Cu3Ge5Y4 (space group P-6m2, hexagonal)
functional: r2SCAN
magnetic moment: 0.00 μB per atom

CoCs3CuO4 (space group P-1, triclinic)
functional: r2SCAN
magnetic moment: 0.00 μB per atom

As2MoRbRe (space group P-6m2, hexagonal)
functional: r2SCAN
magnetic moment: 0.00 μB per atom

SrRu2P2 (space group I4/mmm)
functional: PBE
magnetic moment: 0.00 μB per atom

CrGeMnO6 (space group Pm, monoclinic)
functional: r2SCAN+U
remark: the magnetic order is undecided
magnetic moment: 0.00 μB per atom

Be3SiTi2 (space group P63/mmc, hexagonal)
functional: r2SCAN
magnetic moment: 0.30 μB per atom

CoP3 (space group Im-3, cubic)
functional: PBE
magnetic moment: 0.00 μB per atom

Mn(HCO3)2 (space group C2/c)
functional: r2SCAN+U+rVV10
magnetic moment: 0.00 μB per atom

BaCo4O7Sn (space group I-4, tetragonal)
functional: r2SCAN+U
magnetic moment: 0.00 μB per atom

CoF6K2Pd (space group Fm-3m, cubic)
functional: r2SCAN+U
magnetic moment: 0.10 μB per atom

WOs2Rh2 (space group P63/mmc)
functional: r2SCAN
magnetic moment: 0.00 μB per atom

Br3V (space group P-1, triclinic)
functional: r2SCAN+U+rVV10
remark: the magnetic order is undecided
magnetic moment: 0.50 μB per atom

Ba4Fe4O11 (space group Cmmm, orthorhombic)
functional: r2SCAN+U
magnetic moment: 0.00 μB per atom

Fe4PPt (space group P-3m1, trigonal)
functional: r2SCAN
magnetic moment: 1.88 μB per atom

Li2Ni3O8Te (space group C2/m, monoclinic)
functional: r2SCAN+U
magnetic moment: 0.00 μB per atom

ordered Hg0.9Cd0.1 (space group R32, rhombohedral)
functional: r2SCAN
magnetic moment: 0.00 μB per atom

CoF4Rb (space group P21/c, monoclinic)
functional: r2SCAN+U
magnetic moment: 0.00 μB per atom

Li2SrTe2 (space group P-3m1, trigonal)
functional: r2SCAN+rVV10
magnetic moment: 0.00 μB per atom

Co2V3O10 (space group C2/m)
functional: r2SCAN
magnetic moment: 0.07 μB per atom

Ti5Si3O (space group P63/mcm)
functional: r2SCAN
magnetic moment: 0.00 μB per atom

CrF6NiRb (space group P42/mmc, tetragonal)
functional: r2SCAN
magnetic moment: 0.56 μB per atom

HgI2Li2S (space group Cmc21, orthorhombic)
functional: r2SCAN+rVV10
magnetic moment: 0.00 μB per atom

Mg2Si2Y (space group P4/mmm, tetragonal)
functional: r2SCAN
magnetic moment: 0.00 μB per atom

Na4SiO4 (space group P42/nmc)
functional: r2SCAN
magnetic moment: 0.00 μB per atom